DFT results

rearranged form of bare β-Si3N4(0001), one impact of a neutral 35 eV Ar atom, incident along the normal, on a line that passes 1.78 Å from N 0.8 Å below the top and 0.46 Å from Si 1.9 Å below the top, slab at 0 K, at the moment of the greatest force on the projectile by r2SCAN molecular dynamics (remark: one trajectory, not a mean) -> total force on the impinging particle 50.8 eV/Å, d(projectile–nearest Si) 1.49 Å, depth of the projectile relative to the highest host atom (positive below, negative above) 0.69 Å, projectile kinetic energy 9.05 eV
α-quartz SiO2(0001) with 9.7 geminal silanols per nm², F-substituted at 9.7 OH sites per nm², one impact of a neutral 50 eV Ar atom, incident along the normal, on a line that passes 1.19 Å from F 1.3 Å above the top and 1.39 Å from Si at the top, slab at 0 K, at the moment of the greatest force on the projectile by r2SCAN molecular dynamics (remark: one trajectory, not a mean) -> total force on the impinging particle 33.7 eV/Å, d(projectile–nearest Si) 1.60 Å, depth of the projectile relative to the highest host atom (positive below, negative above) 0.32 Å, projectile kinetic energy 6.97 eV
clean Si(100) (p(2×2), buckled dimers), one impact of a neutral 25 eV Xe atom, incident along the normal, on a line that passes 1.79 Å from Si at the top and 0.84 Å from Si 1.4 Å below the top, slab at 0 K, at the moment of the greatest force on the projectile by r2SCAN molecular dynamics (remark: one trajectory, not a mean) -> total force on the impinging particle 10.6 eV/Å, d(projectile–nearest Si) 2.25 Å, depth of the projectile relative to the highest host atom (positive below, negative above) -0.19 Å, projectile kinetic energy 14.22 eV
(100)-oriented Ge slab with a 2×1 reconstruction and every dimer atom singly terminated by Cl, one impact of a neutral 25 eV Ar atom, incident along the normal, on a line that passes 0.90 Å from Cl 2.0 Å above the top and 0.65 Å from Ge at the top, slab at 0 K, at the moment of the greatest force on the projectile by r2SCAN molecular dynamics (remark: one trajectory, not a mean) -> total force on the impinging particle 26.2 eV/Å, d(projectile–nearest Cl) 1.71 Å, depth of the projectile relative to the highest host atom (positive below, negative above) -3.16 Å, projectile kinetic energy 11.13 eV